compound	space group	theory	basal-plane resistivity due to electron-phonon scattering at 300 K [μΩ cm]	phonon-limited resistivity along the c axis at 300 K [μΩ cm]	λep	electronic mean free path at T = 300 K [nm]
SrPtMg2Si (strontium platinum magnesium silicide)	I4mm	r²SCAN	26.90	6.565	0.259	14.90